Computed values

compound; space group; functional; result
tetragonal ordered SrPd2In1.5Ga0.5; P-4m2; r2SCAN; ρλ along the worst axis 33.4 ×10⁻¹⁶ Ω m²
orthorhombic NiMgSb; Pnma; r2SCAN; ρλ along the worst axis 17.6 ×10⁻¹⁶ Ω m²
orthorhombic RuMoB; Pnma; r2SCAN; ρλ along the worst axis 34.4 ×10⁻¹⁶ Ω m²
EuPdAl4Si2; P4/mmm; r2SCAN; "ρλ along the worst axis 34.8 ×10⁻¹⁶ Ω m²; degree of transport spin polarisation -1 %"
orthorhombic Pd6Sc5Y; Cmmm; r2SCAN; ρλ along the worst axis 9.91 ×10⁻¹⁶ Ω m²
orthorhombic SnGa2Ti3; Cmmm; r2SCAN; ρλ along the worst axis 25.0 ×10⁻¹⁶ Ω m²
monoclinic SnIn5Ag; C2/c; r2SCAN; ρλ along the worst axis 15.2 ×10⁻¹⁶ Ω m²
tetragonal Ag2La5Sb; I4/mcm; r2SCAN; "ρλ along the worst axis 28.5 ×10⁻¹⁶ Ω m²; degree of transport spin polarisation 1 %"
SrAu3Ge3; P21/m; r2SCAN; ρλ along the worst axis 47.2 ×10⁻¹⁶ Ω m²
ZrAt2Cl; Cmcm; r2SCAN+rVV10; ρλ along the worst axis 321 ×10⁻¹⁶ Ω m²
tetragonal CuPtZr; I4mm; r2SCAN; ρλ along the worst axis 16.6 ×10⁻¹⁶ Ω m²
tetragonal Cu6SrSi2; P4/mmm; r2SCAN; ρλ along the worst axis 17.2 ×10⁻¹⁶ Ω m²
tetragonal Bi5In2Ca; I4/mmm; r2SCAN+rVV10; ρλ along the worst axis 13.6 ×10⁻¹⁶ Ω m²
La2PdPtGe4; Amm2; r2SCAN; ρλ along the worst axis 41.8 ×10⁻¹⁶ Ω m²
tetragonal Al3Cu2Ni; P4/mmm; r2SCAN; ρλ along the worst axis 13.7 ×10⁻¹⁶ Ω m²
Ti3Au2Al3; Pmmm; r2SCAN; ρλ along the worst axis 43.9 ×10⁻¹⁶ Ω m²